[ωB97M-V/SMD//B3LYP-D4] third transition state in the aqueous cleavage of the Sn-O bond of Sn(OH)3-OSi(OH)3 (a cluster model of a silicate of Sn) by HF with H3O⁺, 3 further explicit waters, etchant at 1 mol/L, its parts already together, a path on which the metal first binds the new group; at this point: Sn-O breaks: Sn-O Wiberg bond order (bond to the leaving group) = 0.04, intrinsic atomic orbital charge on the central Sn = 2.07 e, intrinsic atomic orbital charge on the leaving O = -0.89 e
[r2SCAN molecular dynamics] SiGe (space group F-43m), recoiling Si atom, bonded to 4 Ge, 144-atom cell at 0 K, kicked about 3° off [111], 3° from pointing at a bonded neighbour, on a line that passes 0.1 Å from the Ge atom 2.4 Å ahead, one trajectory after a recoil of 15.7 eV: time of the highest potential energy = 113.8 fs, distance of the struck atom from its site (at the highest potential energy) = 2.45 Å, closest Ge-Ge approach in the cell = 2.43 Å, closest Ge-Si approach in the cell = 1.56 Å, closest Si-Si approach in the cell = 2.06 Å
[LAK ΔSCF on r2SCAN geometries] underdense amorphous InGaZnO₄ of density 5.24 g/cm³, In atom (neighbours O at 2.09, 2.10, 2.15, 2.28, 2.34 and 2.40 Å; nearest metal Zn at 3.17 Å; 2.78 Å from the defect) at interstitial H (charge +1; as a hydroxyl; nearest metals Zn at 2.5 Å, Zn at 2.5 Å, In at 2.8 Å, In at 2.8 Å and Ga at 2.9 Å) (remark: not checked against measurements; a learned potential made the glass; includes a lasting rearrangement of the glass; without the cell's charged background, about 0.2 eV higher per unit of positive charge): core-level In 3d binding-energy shift (relative to its element's mean in the defect-free film) = 0.27 eV
[a collision-limit estimate on ωB97M-V//PBE0-D3(BJ)] gas-phase reaction Mn(OAc)2 → Mn(OAc) + OAc (remark: not checked against measurements; the functionals disagree widely): log10 of an upper bound on the high-pressure rate constant in s⁻¹ (200 °C) = -33.3, log10 of an upper bound on the high-pressure rate constant in s⁻¹ (300 °C) = -24.0, log10 of an upper bound on the high-pressure rate constant in s⁻¹ (400 °C) = -17.4
[ωB97M-V//ωB97X-D3(BJ)] gas-phase dissociation In(OH2)⁻ (in loosely held pieces) → In⁻ + H2O (remark: not checked against measurements; an atom's spin-orbit lowering may be too small): dissociation energy at 0 K = 0.32 eV
[HSE06-D3(BJ) on r2SCAN+rVV10 geometries] a parallel bilayer of H-MoTe2 in AbA BcB stacking, at -2% biaxial strain, sites lettered from the bottom, anions in capitals (remark: not checked against measurements): electrostatic potential step (vacuum above minus below) = -41.7 mV
[DFT-r2SCAN] hexagonal Ti₃SiC₂ (space group P6₃/mmc), Cuᵢ migration: Bader charge of Cu (in the lowest state) = -1.08 e, magnetic moment of Cu (in the lowest state) = 0.0 μB, relaxation volume (in the lowest state) = 9.6 Å³, shortest Cu-Si distance (in the lowest state) = 2.20 Å, shortest Cu-Ti distance (in the lowest state) = 2.69 Å
[DFT-HSE06] wurtzite ZnO, N–F complex (N_O–F_O), charge +1, spin 1/2, about Cs symmetry: net spin on all the F atoms = 0.00 electrons, net spin on all the N atoms = 0.69 electrons, net spin on all the O atoms = 0.18 electrons, net spin on all the Zn atoms = 0.13 electrons
[PBEsol + Boltzmann transport with electron-phonon scattering] tetragonal AgTi₂ (space group I4/mmm) (remark: the same calculation in r2SCAN missed its lab check on Hall coefficients for a constant mean free path): ordinary weak-field Hall coefficient at 295 K (negative if electron-like) (field along a) = 1.80 ×10⁻¹⁰ m³/C, ordinary weak-field Hall coefficient at 295 K (negative if electron-like) (field along c) = 1.96 ×10⁻¹⁰ m³/C, ordinary weak-field Hall coefficient at 295 K (negative if electron-like) (averaged over directions) = 1.85 ×10⁻¹⁰ m³/C, phonon-limited Hall mobility at 295 K (from the means over directions) = 7.3 cm²/(V s)
[DFT-r2SCAN] low quartz (SiO₂), K–C complex (Kᵢ–C_Si), charge +1, C1 symmetry, local vibrational mode: the 3rd highest of 4, in a phonon gap (remark: its lab check passed, but had no case like this; may depend on the cell's size and k-points): harmonic wavenumber = 926 cm-1, harmonic wavenumber (¹³C in place of ¹²C at the defect's C) = 921 cm-1
[DFT-PBEsol] orthorhombic OsHfSi (space group Ima2), r2SCAN structure, axes c < a < b: product ρλ of resistivity and mean free path (constant mean free path, along a) = 16.9 ×10⁻¹⁶ Ω m², product ρλ of resistivity and mean free path (constant mean free path, along b) = 66.3 ×10⁻¹⁶ Ω m², product ρλ of resistivity and mean free path (constant mean free path, along c) = 53.3 ×10⁻¹⁶ Ω m², product ρλ of resistivity and mean free path (constant mean free path, from the conductivity's mean over directions) = 32.3 ×10⁻¹⁶ Ω m²
[rev-vdW-DF2//r2SCAN+rVV10] rearranged, otherwise clean β-Ga₂O₃(010) slab with HBr adsorbed at an areal density of 5.1 nm⁻², removal of one surface atom as H2O(g), 1.37 nm² cell (remark: not checked against measurements; a rebuilt layer, which a real surface needn't reach; an upper bound): removal energy (at the easiest site found, with any ligands taken from the surface) = 2.01 eV